crystal	symmetry	system	functional	remark	result
α-quartz SiO2(0001) with 9.7 geminal silanols per nm²	-	ordered monolayer of the silanetriol C12H25F3O3Si (O-H* + R-Si(OH)3 → O-Si(OH)2R* + H2O, R = 12,12,12-trifluorododecyl), 3.25 molecules per nm², 2 per cell	rev-vdW-DF2	this kind of calculation missed its lab check; such changes were mostly too negative; the silanes aren't cross-linked	coating-induced work function change Δφ from the vacuum level shift under flat-band conditions 1.32 eV
reaction Mo((CH3)3CN)2(N(CH3)2)* → Mo((CH3)3CN)2* + N(CH3)2* on Mo(110)	-	-	r2SCAN+rVV10//rev-vdW-DF2	the same calculation in rev-vdW-DF2 missed its lab check	ETS − EIS, with the adsorbed reactant as initial state 0.47 eV
gas-phase dissociative electron attachment e⁻ + EtNH2 → NHEt + H⁻	-	parent molecule: ethylamine	B2GP-PLYP-D3(BJ)//ωB97X-D3(BJ)	not checked against measurements	minimum energy thermochemically required for the reaction at 0 K 3.61 eV
4H-SiC	P63mc, #186	Co_Si defect, 4H polytype, hexagonal silicon site, q = -2, 3 unpaired spins, without phonon-carrier scattering, defect density 1e20 cm⁻³, orientation-averaged	r2SCAN + T-matrix and Boltzmann transport	this method missed its lab check on dopants that give free carriers; the defect's scattering is probably a little low; leaves out scattering by the defect's spin or reorientation	κL at 200 K 383 W/m-K; κL at 400 K 150 W/m-K; κL at 600 K 99.8 W/m-K
gas-phase reaction MoOF4 + cyclo[CH2SiH2CH2SiH2] → MoO(CH2SiH2CH2SiH2F)F3	-	second reactant: a molecular model of a carbosilane ring of two Si; surface modeled: a low-k organosilicate	PW6B95-D3(BJ)//ωB97X-D3(BJ)	not checked against measurements	ΔH of reaction at 298 K -115.2 kJ mol⁻¹
polar Pca2_1 Hf0.5Zr0.5O2(001) slab between the (110) faces of two molybdenum electrodes shorted together	-	8 cation planes thick, ordered alloy, bcc Mo strained to fit the film, abrupt single-domain model, polarization counted from cubic fluorite, with 1 O removed for each outermost cation at its top interface	r2SCAN+rVV10	not checked against measurements; such voltages were far off in lab checks, mostly with the wrong sign	built-in bias from the top-minus-bottom electron barrier difference at zero electric displacement -0.66 V
polar orthorhombic (Pca21) ZrO2 with Ca on 3.12% of the cation sites and compensating vacancies on 1.56% of the O sites	-	stress-free, one quasi-random Zr31CaO63 cell, uniform polarization reversal through the tetragonal structure	r2SCAN+rVV10	-	average relative displacement of anions and cations on polarization reversal 0.529 Å; effective charge of an anion over its travel -1.97 e
Nb/N co-substituted tetragonal Hf0.5Zr0.5O2 of space group P42/nmc, with Nb on 6.25% of cation sites and N on 3.12% of anion sites	-	σ = 0, single SQS configuration, Hf15Zr15Nb2O62N2	r2SCAN+rVV10	-	effective coordination number of niobium 4.4; average bond distance of Nb to its bonded neighbors 1.946 Å; effective coordination number of hafnium 6.5; average bond distance of Hf to its bonded neighbors 2.134 Å; effective coordination number of zirconium 6.7; average bond distance of Zr to its bonded neighbors 2.154 Å
bare TiC(100)	-	reaction H2 → H* + H*, 1.21 nm² cell, gas at 10 Pa	transition-state theory on optB88-vdW//r2SCAN+rVV10	r2SCAN+rVV10 missed its lab check on barriers; the product can fall back, so it assumes a further step that takes 1 s	log₁₀ of the net reaction rate per surface site (s⁻¹) at 150 °C, side reactions ignored -5.9; log₁₀ of the net reaction rate per surface site (s⁻¹) at 250 °C, side reactions ignored -4.3; log₁₀ of the net reaction rate per surface site (s⁻¹) at 350 °C, side reactions ignored -3.8; log₁₀ of the net reaction rate per surface site (s⁻¹) at 450 °C, side reactions ignored -4.4
Al(CH3CH(CH2)CH3)Cl adsorbed on Al-terminated γ-TiAl(110)	-	-	RPBE//rev-vdW-DF2	the same calculation in rev-vdW-DF2 missed its lab check	reaction energy to form it from solid aluminum and gaseous CH4, HCl and H2 1.41 eV
methyl-terminated OSG (SiCOH) with Me/Si = 1.0 (Si22C22O33H66 cell)	-	reaction Si-CH3 + HF → Si-F + CH4 of one molecule with one Si-CH3 bond, single typical site: bond length 1.84 Å, Si under attack with 3 O and 1 C neighbors, departing C with 3 H and 1 Si neighbors and angles to the bond of 110°, 111° and 113°	r2SCAN+rVV10	barely checked against measurements; the glass is a bond-switching model; probably about 0.2 eV too low, to judge by coupled cluster on molecules	barrier height ΔE‡ relative to the infinitely separated molecule and glass 1.43 eV; transition-state energy above the molecule's lowest state beside the bond 1.97 eV
hexagonal Ru	P63/mmc, #194	Mo substituting for Ru at the (10-12) coherent twin boundary	DFT-r2SCAN	not checked against measurements	ΔE_seg (smaller-volume site in the fault plane, negative = segregation favored) -0.001 eV; segregation energy at the lowest-energy site near the fault (negative = bound) -0.265 eV
gaseous Ru(CO)4(CNMe)⁺	-	doublet, cation of: tetracarbonyl(methyl isocyanide)ruthenium	ωB97X-D3(BJ)	-	Ru partial atomic charge (Hirshfeld) 0.30 e; lowest Hirshfeld charge on any carbonyl ligand 0.08 e; maximum Hirshfeld partial charge among the CO ligands 0.11 e; Hirshfeld charge on the methyl isocyanide ligand 0.30 e; Hirshfeld spin on Ru 0.65; minimum stockholder (Hirshfeld) spin population summed over C and O of one carbonyl ligand 0.06
N on S's site in free-standing monolayer WS2 (2H) under 2% biaxial compression	-	-	dielectric-dependent range-separated hybrid r2SCAN	a charge is only barely stable; such values missed their lab check	(+/0) donor level above the valence band 0.02 eV; (+/0) donor level below the conduction band 3.10 eV; vacuum-aligned ε(+1/0) -6.34 eV
amorphous In-Ga-Zn oxide (In:Ga:Zn = 2:1:1)	-	O atom (bonded to 1 In, 1 Ga and 1 Zn; 2.76 Å from the defect) at an O vacancy (charge 0; the missing O was bonded to 1 In and 2 Ga; nearest metals In at 1.5 Å, Ga at 1.7 Å, Ga at 2.8 Å, Zn at 3.2 Å and Zn at 3.3 Å)	HSE06 on r2SCAN geometries	such values missed their lab check; a learned potential made the glass	¹⁷O quadrupole coupling constant (C_Q) 5.59 MHz
WC	P-6m2	randomly placed O atoms on C sites, 11.8 per 100 lattice sites, or 24% of the C sites	LDA on PBEsol geometries	-	Fermi-level DOS per atom 0.35 states/(eV atom)